Simulation summary

Within ωB97M-V//ωB97X-D3(BJ), the gas-phase dissociation RhCl⁺ → Rh + Cl⁺ (remark: not checked against measurements; a ground state's spin is unsure; an atom's spin-orbit lowering may be too small) is found to have a dissociation energy at 0 K of 7.70 eV. Within PBEsol ΔSCF on r²SCAN geometries, hydrogen at an interstitial site neighboring a gallium-for-aluminum substitution in 2H-AlN (charge -1, atom: N with 3 Al at 1.85 to 1.92 Å and 1 Ga at 1.94 Å, 1.9 Å from the defect) (remark: such values missed their lab check) is found to have a core-level N 1s binding-energy shift (relative to the perfect crystal) of -0.56 eV. A surface Si atom (bonded to 3 Si, and to O of the adsorbate; 0.4 Å below the adsorbate-free surface's top heavy atom) beside reacted Si(OEt)4 (split into C6H15O3Si (on Si) and C2H5O (on Si)) on bare Si(100), with buckled dimers (p(2×2)) (coverage 0.85 per nm²) was studied in PBEsol ΔSCF on r²SCAN+rVV10 geometries (remark: its lab check passed, but had no case like this; other products may be lower), where its core-level Si 2p3/2 binding energy (from the vacuum level of the adsorbate-free surface, calibrated to one measured line) equals 105.56 eV and its core-level Si 2p3/2 binding-energy shift (relative to the substrate's own line) equals 1.22 eV. Within HSE06 ΔSCF on r²SCAN geometries, hydrogen at an interstitial site neighboring an arsenic antisite on the gallium site in zinc-blende GaAs (charge -1, atom: As with 1 H at 1.57 Å and 4 As at 2.57 to 2.96 Å, part of the defect) (remark: such values missed their lab check; one k-point can split like atoms by about 0.3 eV) is found to have a core-level As 3d binding-energy shift (relative to the perfect crystal) of 0.17 eV. Within scalar-relativistic MP2, a neutral Xe atom interacting with a neutral Hf atom in vacuum (most stable electronic state found within the spin-unrestricted approach) (remark: unlike r2SCAN's) is found to have a net number of unpaired spins (0.45 Å apart) of 4, a net number of unpaired spins (1.3 Å apart) of 0.00, a net number of unpaired spins (1.4 Å apart) of 2, a net number of unpaired spins (1.5 Å apart) of 2 and a net number of unpaired spins (1.6 Å apart) of 2. Within r²SCAN molecular dynamics, one impact of a neutral 50 eV Ar atom on monoclinic-phase HfO₂(1̄11) without adsorbates (incident along the normal, aimed at a point 0.1 Å from the middle of the widest gap between the top atoms, on a line that passes 0.30 Å from O 2.0 Å below the top and 1.78 Å from Hf 1.5 Å below the top, slab at 0 K, at the moment of the greatest force on the projectile) (remark: one trajectory, not a mean) is found to have a force on the projectile of 36.1 eV/Å, a distance from the projectile to the nearest O atom of 1.42 Å, a depth of the projectile (below the host's highest atom, negative above it) of 0.91 Å and a kinetic energy of the projectile of 20.81 eV. a parallel bilayer of CdI2-type PbCl2 on InSe midway between AbbA BcA and AbbA CaB stacking (stacking listed bottom to top, anions in uppercase, layers strained to a common in-plane lattice constant) was studied in optB86b-vdW (remark: not checked against measurements), where its electrostatic potential step (vacuum above minus below) equals 56.4 mV. Within HISS, V_O near the a-ZrO₂/a-Al₂O₃ interface (layer: amorphous Al₂O₃, distance from interface 1: 0.1 Å, bonded atoms: 1 Al + 2 Zr) (remark: one site in one model; a metastable level in HSE06; the glass itself may hold the carrier; a nearby site is lower; a lower state of another sort isn't counted; the same calculation in HSE06 missed its lab check) is found to have a transition level above valence band of amorphous ZrO2 (0/-1) of 4.99 eV. Within RPBE, N on Ge's site next to P on Ge's site in diamond-cubic Ge [Fd-3m] (at the measured lattice, charge 0, C3v symmetry) is found to have a mean distance from N to 3 Ge neighbours (for the defect's N, 64-site cell, one k-point) of 1.954 Å and a mean distance from P to 3 Ge neighbours (for the defect's P, 64-site cell, one k-point) of 2.367 Å. the gas-phase oxidative addition Ir(CH2CHCH2)(CO)2 + H2 → IrH2(CH2CHCH2)(CO)2 was studied in ωB97M-V//ωB97X-D3(BJ) (remark: this method missed its lab check on transition metals' reaction enthalpies), where its reaction enthalpy at 298 K equals -42.3 kJ/mol, its Gibbs energy of reaction at 100 °C and 1 bar equals 2.0 kJ/mol, its Gibbs energy of reaction at 200 °C and 1 bar equals 14.2 kJ/mol, its Gibbs energy of reaction at 300 °C and 1 bar equals 26.5 kJ/mol and its Gibbs energy of reaction at 400 °C and 1 bar equals 38.9 kJ/mol. Within rev-vdW-DF2//r²SCAN+rVV10, the reaction Hf(HCOO)* + F* + HCOOH(g) → Hf(HCOO)2* + HF(g) at a top Hf atom (originally bonded to 6 F) on glassy HfF₄ (surface unit cell of 1.39 nm²) (remark: not checked against measurements; one site of one small amorphous model) is found to have a reaction energy of the ligand's uptake of 0.02 eV. Within r²SCAN+rVV10, polar orthorhombic (Pca21) Hf0.5Zr0.5O2 (clamped to the polar phase's (111) plane at +3% biaxial strain, in its own lowest orientation, one quasi-random Hf16Zr16O64 cell) (remark: not checked against measurements) is found to have a shortest edge of the pseudocubic cell of 5.105 Å, a middle edge of the pseudocubic cell of 5.112 Å and a longest edge of the pseudocubic cell of 5.324 Å. Within r2SCAN, a Zn atom (bonded to 4 O; 3.64 Å from the defect) at an O vacancy holding two H (charge 0; as two H on metals; the missing O was bonded to 3 In and 1 Zn; nearest metals Zn at 1.9 Å, In at 2.2 Å, In at 2.2 Å, In at 2.3 Å and Zn at 3.0 Å) in InGaZnO₄ in the amorphous phase (remark: not checked against measurements; a learned potential made the glass; with the core hole its sign may differ) is found to have an initial-state Zn 1s binding-energy shift (relative to its element's mean in the defect-free film) of 0.15 eV and an initial-state Zn 1s binding-energy shift (relative to the same atom without the defect) of 0.05 eV. gaseous Mg(NMe2)(OH) (name: (dimethylamido)(hydroxo)magnesium) was studied in ωB97M-V without VV10//ωB97X-D3(BJ), where its dipole moment equals 0.44 D. Migration of the zinc interstitial in monoclinic Ga₂O₃ (path: the lowest for long-range travel along one line, charge +2) was studied in r2SCAN (remark: a rival form or path lies close; an unconfirmed saddle; not checked against measurements), where its migration volume (positive if pressure raises the barrier) equals -3.1 Å³, its slope of the migration barrier with tensile biaxial strain in the (001) plane equals -78 meV/% and its slope of the migration barrier with tensile strain under uniaxial stress along [100] equals -29 meV/%. the gas-phase reaction Cu(iPr-amd) → Cu + iPr-amd (iPr-amd: N,N'-diisopropylacetamidinate) was studied in PBE0-D3(BJ) (remark: not checked against measurements), where its reaction enthalpy at 298 K equals 247.6 kJ/mol and its reaction entropy at 298 K and 1 bar equals 133 J/(mol K).